Computed values

- TaWMoP3 (Amm2), C substituting for P (next to 4 Mo and 2 W), 16.7% C: r²SCAN unit-cell parameter a 3.171 Å, lattice parameter b 3.215 Å, length of lattice vector c 16.79 Å, ⟨dNN⟩ (dopant site, 6-fold coordination) 2.365 Å, volume change per atom -4.234 %
- ZnCd5S3Se3 (P3m1): r²SCAN unit-cell parameter a 4.185 Å, length of lattice vector c 20.60 Å
- hafnium monosilicide (HfSi), slab model of the (10-10) surface, thickness t ≈ 13 Å: GGA-PBE unit-cell parameter a 3.737 Å, lattice parameter b 6.649 Å, mean nearest-neighbour distance 2.684 Å, vertical distance between the top and bottom atoms 11.62 Å
- ordered In0.75Ga0.25Te0.25Se0.75 (P3m1): PBE+D3(BJ) unit-cell parameter a 4.045 Å, length of lattice vector c 16.73 Å
- ordered MgSn0.5Ge0.5O3 (R3): GGA-PBEsol unit-cell parameter a 5.131 Å, length of lattice vector c 13.85 Å
- TlGaTe2 (I4/mcm): GGA-PBEsol unit-cell parameter a 8.348 Å, length of lattice vector c 6.766 Å, density 7.457 g/cm3, mean nearest-neighbour distance 2.838 Å, minimum interatomic distance 2.656 Å [expt.: a = 8.43, c = 6.858 Å (TlSe type, 298 K, X-ray powder diffraction)]
- InAlN2 (I-42d), under +1.2% of biaxial strain in the (001) plane (on the ordered crystal's own axes): GGA-PBEsol unit-cell parameter a 4.756 Å, length of lattice vector c 9.064 Å
- Sb2STe2 (R3m): PBE+D3(BJ) unit-cell parameter a 4.144 Å, length of lattice vector c 28.69 Å, density 6.198 g/cm3, mean nearest-neighbour distance 2.899 Å, mean interlayer distance 9.562 Å
- zinc-blende magnesium selenide: GGA-PBEsol unit-cell parameter a 5.936 Å, density 3.279 g/cm3, mean nearest-neighbour distance 2.571 Å, mean Mg–neighbor distance (4 nearest neighbors) 2.571 Å [expt.: MgSe (phase not stated): density 4.21 g/cm³]
- ordered Mg0.5Cd0.5Sc2Al (R-3m): LDA unit-cell parameter a 4.790 Å, length of lattice vector c 23.50 Å
- ordered Mg0.25Cd0.375Hg0.375Se (P222): GGA-PBE unit-cell parameter a 6.156 Å, lattice parameter b 6.188 Å, length of lattice vector c 12.35 Å
- Cu3Sn (P63/mmc), Co substituting for Cu, 5.56% Co: GGA-PBEsol unit-cell parameter a 5.470 Å, length of lattice vector c 4.248 Å, ⟨dNN⟩ (dopant site, 12-fold coordination) 2.663 Å, volume change per atom -0.833 %
- SnRh2 (Pnma), Al substituting for Sn, 1 in every 8 substituted: GGA-PBEsol unit-cell parameter a 5.479 Å, lattice parameter b 4.180 Å, length of lattice vector c 7.985 Å, ⟨dNN⟩ (dopant site, 10-fold coordination) 2.661 Å, volume change per atom -1.619 %
- CuAu-ordered GaSb0.5As0.5 (P-4m2): GGA-PBEsol unit-cell parameter a 4.164 Å, length of lattice vector c 5.900 Å
- Sn2ZrSSe5 (P3m1), Al substituting for Sn (site 2 of 2), 1 in every 8 substituted: PBE+D3(BJ) unit-cell parameter a 3.763 Å, length of lattice vector c 17.86 Å, ⟨dNN⟩ (dopant site, 6-fold coordination) 2.591 Å, volume change per atom -2.311 %
- GaYSc2N4 (Pmmm): GGA-PBEsol unit-cell parameter a 3.174 Å, lattice parameter b 4.634 Å, length of lattice vector c 6.294 Å
- ordered BeSiAs1.5P0.5 (Pm), Sb substituting for Si (next to 2 As and 2 P), 1 in every 8 substituted: GGA-PBEsol unit-cell parameter a 6.446 Å, lattice parameter b 3.766 Å, length of lattice vector c 6.503 Å, ⟨dNN⟩ (dopant site, 4-fold coordination) 2.625 Å, volume change per atom 2.371 %
- ZnCuS2 (P3m1), Sb substituting for Cu, doped at 1 in 9, biaxially strained by +2% in the (0001) plane: GGA-PBEsol unit-cell parameter a 3.741 Å, length of lattice vector c 6.151 Å, ⟨dNN⟩ (dopant site, 4-fold coordination) 2.479 Å, volume change per atom 1.024 %
- V6GaSi (Pm-3), Ge substituting for Si, 1 in 4: GGA-PBE unit-cell parameter a 4.753 Å, ⟨dNN⟩ (dopant site, 12-fold coordination) 2.683 Å, volume change per atom 0.542 %
- molybdenum diselenide (MoSe2), As substituting for Se in a sheet, 1 in every 24 substituted: GGA-PBEsol unit-cell parameter a 3.265 Å, vertical distance between the top and bottom atoms 3.426 Å, ⟨dNN⟩ (dopant site, 3-fold coordination) 2.556 Å, areal strain based on area per atom -0.212 %
- 8H-zinc sulfide, Te substituting for S (site 1 of 4), 1 in every 24 substituted: GGA-PBE unit-cell parameter a 3.871 Å, length of lattice vector c 25.31 Å, ⟨dNN⟩ (dopant site, 4-fold coordination) 2.585 Å, volume change per atom 1.715 %
- Cd3ZnS2Se2 (Pm), under +1.2% of biaxial strain in the (001) plane (on the ordered crystal's own axes): GGA-PBEsol unit-cell parameter a 7.128 Å, lattice parameter b 4.178 Å, length of lattice vector c 7.241 Å
- Sn2Cd2GeO8 (P-1), Cr substituting for Sn, 1 in every 4 substituted: r²SCAN unit-cell parameter a 3.094 Å, lattice parameter b 7.222 Å, length of lattice vector c 8.145 Å, ⟨dNN⟩ (dopant site, 6-fold coordination) 1.950 Å, volume change per atom -2.941 %
- InGaZnO4 (R3m), Cd substituting for Ga, 1 in 4: GGA-PBE unit-cell parameter a 3.404 Å, length of lattice vector c 26.27 Å, ⟨dNN⟩ (dopant site, 5-fold coordination) 2.170 Å, volume change per atom 3.073 %